Calculated properties

Formula; Symmetry; Functional; Result
Al3AgSr2Ge4; P-4m2, #115; r2SCAN meta-GGA; "states at the Fermi level per eV per atom of its element (Sr 4d) 0.10; states at the Fermi level per eV per atom of its element (Ag 4d) 0.038; states at the Fermi level per eV per atom of its element (Al 3p) 0.11; states at the Fermi level per eV per atom of its element (Ge 4s) 0.031; states at the Fermi level per eV per atom of its element (Ge 4p) 0.21"
Al2V; I41/amd, #141; r2SCAN meta-GGA; "states at the Fermi level per eV per atom of its element (V 3d) 1.04; states at the Fermi level per eV per atom of its element (Al 3p) 0.10"